DFT results

Formula; Symmetry; Functional; Result
orthorhombic Mg-Ni-Al compound MgNiAl₄; Pmma, no. 51; DFT (r2SCAN); "electrons per atom (filled shells, Ni 3d) 8.9; band centre from the Fermi level (filled shells, Ni 3d) -2.96 eV; electrons per atom (filled shells, Al 3p) 2.4; band centre from the Fermi level (filled shells, Al 3p) -4.04 eV"
triclinic C₃₀H₃₆N₂O₂; P1̄, no. 2; r2SCAN+rVV10; "electrons per atom (filled shells, N 2p) 3.6; band centre from the valence band top (filled shells, N 2p) -6.02 eV"
TlCoUS3; Cmcm; DFT (r2SCAN); "electrons per atom (filled shells, U 5f) 3.0; band centre from the Fermi level (filled shells, U 5f) -1.03 eV; electrons per atom (filled shells, S 3p) 4.5; band centre from the Fermi level (filled shells, S 3p) -3.85 eV"
orthorhombic V-Rh-Ir compound VRhIr; Cmcm, no. 63; DFT (r2SCAN); "electrons per atom (filled shells, V 3d) 3.8; band centre from the Fermi level (filled shells, V 3d) -2.03 eV; electrons per atom (filled shells, Rh 4d) 8.2; band centre from the Fermi level (filled shells, Rh 4d) -3.11 eV; electrons per atom (filled shells, Ir 5d) 7.9; band centre from the Fermi level (filled shells, Ir 5d) -3.52 eV"